Computed values

Si2C (space group I41/amd), (110) surface, 6.9 Å film by r²SCAN (remark: doubtful: the reference from which the result counts may be unsound) -> surface energy per unit area 2.10 J/m2
Pt8Ag (space group P-31m, #162), (0001) facet, t_film = 20.4 Å by SevenNet-l3i5 (machine-learned potential) -> surface energy per unit area 1.32 J/m2
MgCu2In2S5 (space group Cm, #8), (010) facet, t_film = 3.9 Å by PET-MAD-S 1.6 (machine-learned potential) -> surface energy per unit area 0.46 J/m2
WCr (space group P4/nmm), (001) surface, 18.0 Å film by r²SCAN+rVV10 (remark: doubtful: it includes the strain energy of another functional's geometry) -> surface energy per unit area 4.49 J/m2